We ran DFT (r2SCAN) on monoclinic Ni<sub>5</sub>CoCu<sub>4</sub>Bi<sub>2</sub> in #8 (remark: doubtful: it relaxed to a cell whose proportions differ from the given one's by over 8%) and found that its net spin moment is 0.29 μB/atom. When C8H20AsLiO4 in C2/c (at 12 GPa) is calculated with LDA+SOC, the net spin moment is 0.03 μB/atom. When tetragonal U<sub>2</sub>BiN<sub>2</sub> in #139 is calculated with DFT (r2SCAN), the net spin moment is 0.64 μB/atom. When orthorhombic TaMnNi<sub>5</sub>Rh in #47 (-1.6% uniaxial strain along [010]) is calculated with DFT (LDA), the net spin moment is 0.50 μB/atom. When PdNi2 in P-3m1 (+0.75% biaxial strain in the (0001) plane) is calculated with rMS-RPBEl, the net spin moment is 0.61 μB/atom. We ran DFT (LDA) on orthorhombic MnPd<sub>4</sub>Cu<sub>3</sub>Ni in #42 and found that its net spin moment is 0.51 μB/atom. We ran EV93 on orthorhombic UIrSi in #62 (+1.5% biaxial strain in the (001) plane, other dimensions held) and found that its net spin moment is 0.48 μB/atom. When hexagonal LaCmBr<sub>3</sub>Cl<sub>3</sub> in #174 (-3% uniaxial strain along [11-20]) is calculated with hybrid DFT (HSE06), the net spin moment is 0.88 μB/atom.